Simulation summary

NaSb2 (Fd-3m, #227), Na_Sb^{0} center, 48-atom cell, Sb-rich growth conditions
functional: PET-OMAD-S (machine-learned potential)
remark: doubtful: the cell's symmetry or starting geometry may have kept it from a lower structure
E_form: 0.0 eV